Computed values

Formula, Symmetry, System, Theory, Result
Ba2CuAuO4, P4/mmm, -3% biaxial strain in the (100) plane, SevenNet-0 (machine-learned potential), strain energy 13.60 meV atom⁻¹; mean in-plane stress (negative in compression) -4.114 GPa
Al4AsSb3, P3m1, +1.5% strain applied along the [0001] axis, DFT-r2SCAN, strain energy 2.264 meV atom⁻¹; uniaxial tensile stress (negative in compression) 1.734 GPa
HZnOF, Pnma, +4.5% shear strain between [100] and [010], PET-OMat-S (machine-learned potential), strain energy 1.671 meV atom⁻¹; stress in shear 1.146 GPa
ferroelectric LiNbO3, R3c, +1.2% uniaxial strain along [0001], DFT-PBEsol, strain energy 0.923 meV atom⁻¹; uniaxial tensile stress (negative in compression) 2.356 GPa
wurtzite beryllium oxide, -, -0.75% (11-20) biaxial strain, DFT-PBEsol, strain energy 1.433 meV atom⁻¹; mean in-plane stress (negative in compression) -3.771 GPa
scheelite-type BaWO4, I41/a, +3% biaxial strain in the (001) plane, DFT (LDA), strain energy 9.750 meV atom⁻¹; mean in-plane stress (negative in compression) 3.348 GPa
B20 CoSi, P213, "+3% uniaxial strain along [111], other dimensions held", vdW-DF2, strain energy 8.525 meV atom⁻¹; uniaxial tensile stress (negative in compression) 7.631 GPa
Hg6MgTe7, R3m, -0.8% strain applied along the [0001] axis, PET-MAD-S 1.6+D3(BJ) (machine-learned potential), strain energy 0.199 meV atom⁻¹; uniaxial tensile stress (negative in compression) -0.281 GPa
stannite-type CdCu2SiTe4, -, "ε_biax = +1.5% in the (001) plane, all other strains zero", DFT-r2SCAN, strain energy 4.475 meV atom⁻¹; mean in-plane stress (negative in compression) 1.650 GPa
silicon ditelluride (SiTe2), I-42d, "+1.6% uniaxial deformation along [001], cell otherwise fixed", DFT-r2SCAN, strain energy 0.725 meV atom⁻¹; uniaxial tensile stress (negative in compression) 0.432 GPa
alpha-PbO2-type GeO2, Pbcn, +1.5% shear strain between [010] and [100], PET-MAD-S 1.6 (machine-learned potential), strain energy 1.114 meV atom⁻¹; stress in shear 2.590 GPa
spinel cadmium aluminate, -, strained +4.5% in shear between [110] and [001], r²SCAN+rVV10, strain energy 6.905 meV atom⁻¹; stress in shear 4.731 GPa